Simulation summary

## GaAlSe2 in P-6m2
HSE06+D3 results
theoretical band gap: 1.97 eV

## NaVOBr3Cl in P1, No. 1
HSE results
theoretical band gap: 1.67 eV

## ilmenite-type sodium manganese trichloride, biaxially strained by -1.5% in the (11-20) plane
optB86b-vdW results
theoretical band gap: 2.11 eV

## CuAuSn in I4mm
AM05 results
theoretical band gap: 0.00 eV